With ωB97M-V without VV10//ωB97X-D3(BJ), we obtain for gaseous ZnCl(NiPr2) (name: chloro(diisopropylamido)zinc) a dipole moment of 2.89 D.

Calculations on gaseous SiF3(NH2) with PBE0-D3(BJ) yield a dipole moment of 2.81 D, a HOMO energy of -8.71 eV, a calculated HOMO-LUMO gap of 8.16 eV, a zero-point energy of 92.9 kJ/mol, a standard entropy at 298 K of 325 J/(mol K) and a harmonic wavenumber of the strongest infrared band of 1010 cm-1.

Calculations on an isolated pair of neutral Al and Ba atoms (lowest electronic state found, positive if the Ba end is positive) with scalar-relativistic r2SCAN yield a dipole moment (0.6 Å apart) of 2.56 D, a dipole moment (0.7 Å apart) of 4.57 D, a dipole moment (0.8 Å apart) of 3.01 D, a dipole moment (0.9 Å apart) of 4.04 D, a dipole moment (1 Å apart) of 4.35 D and a dipole moment (1.1 Å apart) of 5.19 D.

Calculations on gaseous TaH((CH3)3CN)(N(CH3)2)2 with ωB97X-D3(BJ) yield a dipole moment of 2.71 D.